Simulation summary

When Ti2ZnGa [P4/mmm] (+2.4% biaxial strain in the (001) plane) is calculated with WC, the electronic DOS in a window of about ±0.2 eV centered on the Fermi energy is 0.895 states/eV per atom and the mean magnitude of the group velocity on the Fermi surface is 2.433 10⁵ m/s. We ran HSE06 on La6GaPb2 [Amm2] and found that its mean atomic volume is 32.9 Å^3/atom.